First-principles data

Co (#194), under hydrostatic tension
functional: DFT (PBEsol)
Co–Co bond length (most elongated bond, mean linear strain ε = 0%): 2.439 Å
Co–Co bond length (most elongated bond, mean linear strain ε = 0.8%): 2.459 Å
Co–Co bond length (most elongated bond, mean linear strain ε = 2%): 2.488 Å
Co–Co bond length (most elongated bond, mean linear strain ε = 4%): 2.538 Å
Co–Co bond length (most elongated bond, mean linear strain ε = 6%): 2.588 Å

AlCo (#221), relaxed [100] tensile loading at a fixed hydrostatic pressure of 4 GPa, with the pressurized crystal as the stress and strain reference
functional: DFT (r2SCAN)
remark: run without spin, though a magnetic state lies lower at the highest stress
length of the most stretched Co–Co bond at 0% tensile strain: 2.802 Å
length of the most stretched Co–Co bond at 1% tensile strain: 2.830 Å
length of the most stretched Co–Co bond at 2.5% tensile strain: 2.872 Å
length of the most stretched Co–Co bond at 5% tensile strain: 2.942 Å
length of the most stretched Co–Co bond at 7.5% tensile strain: 3.012 Å
length of the most stretched Co–Co bond at 10% tensile strain: 3.082 Å